Computed values

MoAt₃ (P6₃/mcm, No. 193)
functional: r2SCAN+rVV10 shifted to the HSE06 gap
refractive index at 589 nm (across c): 3.16
refractive index at 589 nm (along c): 3.68

TiBr₂Cl (Amm2, No. 38)
functional: r2SCAN+U+rVV10 shifted to the HSE06 gap
refractive index at 589 nm (along a): 2.28
refractive index at 589 nm (along b): 2.04
refractive index at 589 nm (along c): 2.09

NdCdPO (R3̄m, No. 166)
functional: r2SCAN shifted to the HSE06 gap
refractive index at 589 nm (across c): 3.04
refractive index at 589 nm (along c): 3.15

NaZrO(PO4) (C2/c)
functional: r2SCAN shifted to the HSE06 gap
refractive index at 589 nm (perpendicular to the bc plane): 1.69
refractive index at 589 nm (along b): 1.72
refractive index at 589 nm (along c): 1.86